{"compound": "Pt6Zn3MgSi2", "space_group": "R3m, #160", "method": "r2SCAN meta-GGA", "remark": "doubtful: the cell and its end members may not have kept one structure", "mixing enthalpy with respect to R-3m Mg2Pt3Si and R-3m Zn2Pt3Si [meV atom⁻¹]": -5.616}